First-principles data

Task: estimate the r2SCAN+rVV10 result for wurtzite AlN co-doped with In (16.7% of cation sites) and Gd (16.7% of cation sites) (relaxed lattice parameters and positions (zero stress), one Al32In8Gd8N48 SQS, no configurational averaging).
Answer: Q_Bader(Al), mean 2.49 e, Q_Bader(In), mean 1.51 e, Q_Bader(Gd), mean 1.87 e and Q_Bader(N), mean -2.22 e

Q: What does rev-vdW-DF2 give for the reaction TiCpCl* → TiCl* + (Cp)* on Si-terminated C54-TiSi2(111) precovered with 8.8 Si per nm² (1.36 nm² cell) (remark: this method missed its lab check on clean surfaces' barriers; the saddle is mainly another motion than the bond's breaking; the clean surface's value is doubtful)?
A: The ΔETS relative to the clean surface (gas-phase reference for both) is -0.12 eV.

Task: estimate the optB88-vdW//r2SCAN+rVV10 result for the reaction RuO4 → RuO3* + O* at a full inhibitor layer of methanethiol (bound by MeSH → CH3S* + ½ H2; 6.3 per nm²) on bare (0001) face of ruthenium (1.57 nm² supercell) (remark: not checked against measurements; an unconfirmed saddle; other bonds change too; the inhibitors move aside, over an unknown barrier).
Answer: apparent barrier (transition state vs. separated reactants) -2.11 eV and transition-state destabilization by the inhibitor (positive if raised), inhibited minus uninhibited surface at their respective best sites 2.45 eV

Task: estimate the rev-vdW-DF2 result for the bond-breaking step that turns adsorbed CHCHNH2 into adsorbed CHCHNH plus hydrogen adatom on Al/Ni-terminated NiAl(110) (remark: not checked against measurements).
Answer: reaction energy for separately adsorbed reactants and products -0.29 eV

Task: estimate the r2SCAN ΔSCF on HSE06 geometries result for a Ge atom (bonded to 1 Si at 2.41 Å and 3 Ge at 2.44 to 2.48 Å; 1.9 Å into the Si0.25Ge0.75 from the interface) in a stack of SiO2 on unstrained Si0.25Ge0.75(001) (remark: atoms' shifts narrowly missed their lab check; one small model of the interface; the alloy is an ordered stand-in).
Answer: Ge 2p BE shift (reference: mean peak position inside the Si0.25Ge0.75) 0.00 eV

Q: What does ωB97M-V//ωB97X-D3(BJ) give for the gas-phase dissociative electron attachment e⁻ + PH2(OtBu) → PH2 + OtBu⁻ (remark: not checked against measurements)?
A: The 0 K thermochemical threshold energy is 1.61 eV.

Task: estimate the scalar-relativistic MP2 result for an isolated pair of neutral N and Hf atoms (lowest electronic state found, relative to the separate atoms) (remark: not checked against measurements; lacks spin-orbit coupling, which matters here; less sure, as one determinant describes the pair poorly).
Answer: interaction potential at an internuclear distance of 0.8 Å 129.6 eV

Task: estimate the HSE06 hybrid DFT result for an adatom of Y on free-standing monolayer 2H-WS2 (remark: the same atoms are lower as another defect; such sites, shapes and spins missed their lab check).
Answer: total magnetic moment (spin only) in charge state -1 0.0 μ_B, shortest Y–S bond length, charge state -1 2.41 Å, vertical height of Y above the outermost atomic layer of the monolayer, charge state -1 1.41 Å and Y Bader charge, charge state -1 1.61 e

Q: What does LAK give for N on O's site in a stack of monoclinic HfO2(001) between TaN(001) electrodes (8.9 Å from the electrode's outer plane at interface 1, in the monoclinic HfO2, at a site bonded to 3 Hf, 7.5×10¹³ per cm²) (remark: one site in one model; not checked against measurements)?
A: The formation energy with the electron reservoir at the electrode Fermi level and N2 and O2 molecules as the atomic reservoirs is 2.91 eV.

Task: estimate the ωB97M-V//ωB97X-D3(BJ) result for gas-phase fragmentation of the TaI5⁻ anion to TaI4⁻ and atomic iodine (remark: not checked against measurements; unsure, as CCSD(T) disagrees).
Answer: ΔE of dissociation at 0 K 2.40 eV

Q: What does HSE06 hybrid DFT give for breithauptite (NiSb) (space group P63/mmc, hexagonal) (remark: not checked against measurements)?
A: The (ρ₀λ)_a, constant mean free path is 10.3 ×10⁻¹⁶ Ω m², the resistivity–mean free path product for transport along c, constant-λ approximation is 11.0 ×10⁻¹⁶ Ω m² and the direction-averaged ρ₀λ product (constant mean free path approximation) is 10.5 ×10⁻¹⁶ Ω m².

Task: estimate the DD-PBE0 on HSE06 geometries result for a vacancy of O in HfSiO4 (space group I41/amd) (charge -1, spin 1/2, about Cs symmetry, nucleus: O with 1 Si at 1.62 Å and 2 Hf at 2.10 to 2.24 Å, 2.24 Å from the atom with the most spin, mean of 2 alike) (remark: this charge is never the stable one).
Answer: isotropic hyperfine parameter a for ¹⁷O -11.9 MHz, anisotropic ¹⁷O hyperfine coupling constant b (A∥ = a + 2b) -3.92 MHz, ¹⁷O nuclear quadrupole coupling e²Qq/h -3.08 MHz and N↑ − N↓ in the atom's Voronoi cell 0.040 electrons

Task: estimate the HSE06 hybrid DFT result for vanadium on Mo's site in free-standing monolayer 2H-MoSe2.
Answer: stable charge state at midgap Fermi level -1 e, maximum stable charge state 0.00 e and minimum stable defect charge q_min -1 e

Q: What does B2GP-PLYP-D3(BJ)//ωB97X-D3(BJ) give for the gas-phase dissociation GeH2(PMe3) → GeH(PMe3) + H (remark: not checked against measurements)?
A: The dissociation energy at 0 K is 2.88 eV.

Task: estimate the BEEF-vdW on rescaled rev-vdW-DF2 geometries result for W occupying a single Si vacancy 3.1 Å below the δ-Ni2Si(100) surface with Ni termination (shortest axis b, longest axis c) (remark: the same calculation in rev-vdW-DF2 missed its lab check on pure metals; reference state: metastable, as a structure with a displaced host atom lies lower).
Answer: seg. energy (ref. like site at depth 3.5 Å, negative favors this site) 0.03 eV

Task: estimate the GGA-PBEsol result for Ta5/Ti(0001) (energetically preferred 3D or upright adsorption geometry) (remark: the program warned about an electronic state; the slab's magnetism may be an artefact).
Answer: closest Ta···Ta contact within the cluster 2.48 Å, minimum distance to surface Ti atoms 2.44 Å, net Hirshfeld spin moment of the cluster 0.0 μ_B and E_adh (vs. isolated cluster at its as-adsorbed geometry, positive if bound) 17.50 eV